* PdNi5Al6 (C2/m), +0.75% biaxial strain in the (010) plane: DFT (PBE) density of states N(E) averaged over approximately EF ± 0.4 eV 0.413 states/eV per atom
* ordered Mg0.5Zn0.5O (R3m, rhombohedral): DFT (PBEsol) cell parameter a 3.234 Å, unit cell dimension c 15.71 Å, crystal density 4.260 g/cc, average nearest-neighbour interatomic distance 1.969 Å, shortest Zn–X distance (X any atom) 1.971 Å
* In3Sn2 (Fmmm, orthorhombic), +2.4% equibiaxial strain in (001): DFT (PBE) density of states N(E) averaged over approximately EF ± 0.2 eV 0.506 states/eV per atom
* GeBi2Se2Te2 (I-4m2): PET-MAD-S 1.6 (machine-learned potential) (remark: without LO-TO splitting) top zone-centre optical mode 135 cm-1
* ordered Mg0.5Cd0.5Cl2, sheet: DFT (PBE) (remark: without LO-TO splitting) top zone-centre optical mode 312 cm-1
* WMoS3Te (P3m1, trigonal): PBE0@PBE (remark: doubtful: the step to a band edge, which was taken from another method's bands, may not hold here) calculated Eg 1.57 eV
* ordered Hg0.25Zn0.75Se (Cm, monoclinic), using the HgZn3S4 cell parameters: DFT (LDA) (remark: doubtful: the cells may differ in a second way, such as a distortion that only some of them made, so their differences needn't come from the stated change) harmonic mean of the directional hole effective masses 0.468 m₀
* lithium thiogallate (LiGaS2) (Amm2, orthorhombic): DFT (PBEsol) highest Γ-point phonon frequency of the simulation cell 401.3 cm-1
* GeC3 (P-4m2, tetragonal): DFT (PBE) V/N 8.7 Å^3/atom
* RhCo2 (P-3m1, trigonal): DFT (PBEsol) E_f 0.09 eV/atom
* PtCo3Si4 (Amm2): DFT (PBE) net magnetization 0.17 Bohr magnetons per atom
* SrInSn (P63/mmc, hexagonal): DFT (r2SCAN) E_f -0.63 eV/atom